Calculated properties

zinc-blende beryllium sulfide | DFT (r2SCAN) | ρ_calc: 2.36 g cm⁻³ | energy relative to competing phases: -99 meV atom⁻¹ | cohesive energy E_c: 4.60 eV/atom [expt.: density 2.36 g/cm³ (ZnS type), cohesive energy 824 kJ/mol (heats of formation)]
LuWN3 in C2/c | DFT (r2SCAN) | ρ_calc: 9.44 g cm⁻³ | energy relative to competing phases: 23 meV atom⁻¹ | cohesive energy E_c: 6.48 eV/atom
Li6MgHf2Zr2N8 in R-3m | DFT (r2SCAN) | ρ_calc: 6.10 g cm⁻³ | energy relative to competing phases: 8 meV atom⁻¹ | cohesive energy E_c: 5.28 eV/atom
HfZrC2 in R-3m | DFT (r2SCAN) | ρ_calc: 9.54 g cm⁻³ | energy relative to competing phases: 3 meV atom⁻¹ | cohesive energy E_c: 7.88 eV/atom | DOS at the Fermi level: 0.12 per eV per atom
niobium tin carbide in R-3m | DFT (r2SCAN) | net spin moment: 0.0 μB per atom
KLiZnGeP4 in I-4 | r²SCAN+rVV10 | formation energy: -0.4 eV/atom
MnCoSn in P4/nmm | DFT (r2SCAN) (remark: the magnetic order is undecided) | largest site-resolved magnetic moment: 3.65 μ_B | saturation magnetic polarisation J_s: 1.14 T | absolute DOS spin polarization at E_F: 11 % | FM stabilisation energy against the most favourable competing order: 3.3 meV per magnetic atom [expt.: MnCoSn (Ni2In type, P63/mmc): saturation moment per atom 0.7 μB]
CaAl2Si2-type BaMg2As2 in P-3m1 | DFT (r2SCAN) | bulk modulus B_0: 49 GPa